Task: estimate the DFT-PBEsol result for Ge₄C [R3m, rhombohedral].
Answer: density of states within about 0.2 eV of the Fermi level 0.157 states/eV per atom